Crystal & Space group & Case & experimental value & Method & Remark & Result \\
\hline
Cr2O3F & Cc, No. 9 & - & - & r2SCAN+U & - & formation energy -2.4 eV per atom \\
Mg2TaN3 & Cc & - & - & DFT (r2SCAN) & - & volume 10 Å³ per atom \\
manganese dioxide & Fd-3m, No. 227 & metal: Li, role: cathode, start: crystal & - & r2SCAN+U & the crystal is unstable & mean voltage with Li down to 1.5 V 3.36 V \\
PbAl2O4 & I-4 & - & PbAl2O4 (P21): density 5640 kg/m³ & DFT (PBE) & - & density 5.02 g/cm³; energy above competing phases 58 meV/atom; cohesive energy 5.60 eV/atom \\
Al3Th & P6_3/mmc, No. 194 & - & formation enthalpy -26.7 kcal/mol (298 K) & DFT (r2SCAN) & - & formation energy -0.4 eV per atom \\
Co3Pa3Sb4 & I-43d, No. 220 & - & - & r2SCAN+rVV10 & - & volume 20 Å³ per atom \\
ScTiCo2 & Fm-3m & (111) surface & - & DFT (r2SCAN) & - & surface energy 2.2 J/m² \\
magnesium boron nitride & P6_3/m, No. 176 & start: r²SCAN & - & G0W0@r2SCAN & - & least direct gap by G0W0 from r2SCAN 4.24 eV; excess of the least direct gap over the band gap by G0W0 from r2SCAN 0.58 eV \\
Si16Sb8As30Te9 & P-3, No. 147 & - & - & hybrid DFT (HSE06) & - & computed band gap 0.6 eV \\
PtK2P2 & Cmcm, No. 63 & - & - & DFT (r2SCAN) & - & formation energy -0.7 eV per atom \\
AuHg2AgO4 & P-1, No. 2 & - & - & hybrid DFT (HSE06) & - & computed band gap 1.8 eV \\
Y4Ca3Te5Br8 & C2/m, No. 12 & - & - & r2SCAN+rVV10 & - & density 4.28 g/cm³; energy above competing phases 44 meV/atom; cohesive energy 4.40 eV/atom \\